## clean In2O3(111) slab with the bixbyite structure, ligand transfer O* + CCl4 → O-CCl3* + Cl*, which hands Cl to a top In atom (originally bonded to 5 O), 1.78 nm² supercell
r2SCAN+rVV10 results
TS Bader partial charge on the reacting In atom: 1.90 e
TS Bader partial charge on the reacting O atom: -1.26 e
TS Bader partial charge on the reacting C atom: 0.49 e
TS Bader partial charge on the reacting Cl atom: -0.58 e